First-principles data

crystal & symmetry & functional & result \\
\hline
MnSbSe2I & C2/m & r²SCAN+rVV10 & main component V_zz of the EFG tensor at Sb -18.7 ×10²¹ V/m²; η of the EFG at Sb 0.04; Sb NQCC (absolute value) 245 MHz; highest-frequency Sb NQR line 73.5 MHz; main component V_zz of the EFG tensor at I -16.3 ×10²¹ V/m²; η of the EFG at I 0.06 \\
NdCrOS2 & C2/m & DFT (r2SCAN) & main component V_zz of the EFG tensor at O 3.61 ×10²¹ V/m²; η of the EFG at O 0.15; O NQCC (absolute value) 2.23 MHz; highest-frequency O NQR line 0.667 MHz \\
YBi3Ru4O14 & R-3m & DFT (r2SCAN) & main component V_zz of the EFG tensor at Y -16.5 ×10²¹ V/m²; η of the EFG at Y 0.15; main component V_zz of the EFG tensor at Bi -10.1 ×10²¹ V/m²; η of the EFG at Bi 0.71; Bi NQCC (absolute value) 104 MHz; highest-frequency Bi NQR line 16.5 MHz \\
YTiGe3 & P6_3/mmc & DFT (r2SCAN) & main component V_zz of the EFG tensor at Ge -2.48 ×10²¹ V/m²; η of the EFG at Ge 0.81; Ge NQCC (absolute value) 11.7 MHz; highest-frequency Ge NQR line 1.85 MHz \\